Computed values

According to DFT (PBE), monoclinic SnSiGe (#8) has an enthalpy of mixing ΔH_mix from the C2/m end members SnSi2 and SnGe2 of 13.06 meV atom⁻¹.